Q: What does r2SCAN + T-matrix give for H on O's site in alpha-Al2O3 in R-3c (charge -2, 1 unpaired electron, H relaxed off the site, like an interstitial beside a vacancy) (remark: not checked against measurements; the defect's scattering is probably a little low; a charged defect's resonance can depend on the cell's size; leaves out scattering by the defect's spin or reorientation)?
A: The lowest phonon scattering resonance frequency (sharp or broad) from phase-shift analysis is 4.0 THz.

Task: estimate the r2SCAN on r2SCAN+rVV10 geometries result for one Cl2 molecule in organosilicate glass (SiCOH) with one methyl group to each Si (modelled as Si22C22O33H66) (at one cell's lowest site, centred 1.9 Å from the nearest atom of the undisturbed glass, closest contact Cl to H 2.66 Å) (remark: not checked against measurements; the glass is a bond-switching model; for the intact gas, which may also react with the glass).
Answer: gas insertion energy E_ins (w.r.t. the free gas, negative for binding) 0.02 eV

Q: What does r2SCAN+rVV10 give for the band of the C-H stretch of CH3 bonded to N (the lower in wavenumber of 2 such; 2 modes per cell) at the reacting site before the step NMe2* → NMe* + CH3* (earlier: NMe2 is adsorbed alone) on clean Mo(110) surface (1.1 nm² surface cell) (remark: such values missed their lab check in r2SCAN+rVV10)?
A: The intensity-weighted ⟨ν̃_harm⟩ is 2866 cm-1, the fundamental frequency in the Morse oscillator model is 2713 cm-1 and the vibrational wavenumber in the harmonic approximation with hydrogen exchanged for deuterium is 2073 cm-1.

Q: What does r2SCAN+rVV10 give for N2O adsorbed on bare bixbyite Y2O3(111) (coverage 0.52 per nm², intact)?
A: The net Bader charge of the adsorbate is -0.03 e and the vacuum level shift upon adsorption is -0.10 eV.